Simulation summary

Hg4ZnS3Se2 (space group R3m) (fixed Cd4ZnS3Se2 cell) was studied in DFT-r2SCAN (remark: without LO-TO splitting), where its ω_max(Γ) equals 319 cm⁻¹.
Sc6P3TeSe2 (space group C2/m) (fixed Sc6As3TeSe2 cell) was studied in DFT-r2SCAN (remark: without LO-TO splitting), where its ω_max(Γ) equals 342 cm⁻¹.